Simulation summary

| Crystal | Symmetry | Theory | Energy of formation [eV/atom] | measured |
|---|---|---|---|---|
| L12 Pd₃Cu | - | r2SCAN meta-GGA | -0.06 | - |
| cubic YScW₄ | No. 216 | r2SCAN meta-GGA | 0.16 | - |
| rhombohedral Ga₂Nb₃S₆ | No. 155 | r²SCAN+rVV10 | -1.05 | - |
| Rb3Ag2MnBr8 | P-3m1 | r²SCAN+U+rVV10 | -1.20 | - |
| monoclinic CaLa₂Te₄ | No. 10 | r²SCAN+rVV10 | -1.81 | - |
| tetragonal Pb₄SnS₅ | No. 139 | r²SCAN+rVV10 | -0.62 | - |
| monoclinic C₇H₅BF₂O₃ | No. 14 | r²SCAN+rVV10 | -0.71 | - |
| CsAcVS4 | P21/m | r²SCAN+rVV10 | -1.73 | - |
| orthorhombic C₃H₈N₂O₆Zn | No. 19 | r²SCAN+rVV10 | -0.80 | - |
| Li2CrO4·2H2O | P212121 | r2SCAN meta-GGA | -1.63 | - |
| orthorhombic RbAg₂PSe₄ | No. 23 | r²SCAN+rVV10 | -0.46 | - |
| YAuSi | Pmmm | r2SCAN meta-GGA | -0.89 | - |
| rhombohedral LaPdAg₂In₄ | No. 166 | r2SCAN meta-GGA | -0.38 | - |
| tetragonal ScVPd₁₄ | No. 123 | r2SCAN meta-GGA | -0.30 | - |
| triclinic IrCu₇Zn₄ | No. 2 | r2SCAN meta-GGA | -0.07 | - |
| orthorhombic SrLa₄Bi₅ | No. 71 | r²SCAN+rVV10 | -1.20 | - |
| ZnO | P3m1 | r2SCAN meta-GGA | -1.63 | ZnO (P63mc): formation enthalpy = -348.28 kJ/mol, or -1.8048 eV/atom (298.15 K) |
| orthorhombic TiPd₄Pt | No. 65 | r2SCAN meta-GGA | -0.55 | - |
| tetragonal TaPd₆Cu | No. 123 | r2SCAN meta-GGA | -0.34 | - |
| ε-Cu3Sn | Pmmn | r2SCAN meta-GGA | 0.03 | formation enthalpy = -0.085 eV/atom (orthorhombic Cu3Ti type) |
| hexagonal Mg₆InSn | No. 187 | r2SCAN meta-GGA | -0.11 | - |
| monoclinic La₄Co₂Ni₅ | No. 10 | r2SCAN meta-GGA | -0.11 | - |
| tetragonal Nb₈RhSi₂Sb₄ | No. 121 | r2SCAN meta-GGA | -0.54 | - |
| tetragonal Ca₂BN₂ | No. 139 | r2SCAN meta-GGA | -1.12 | - |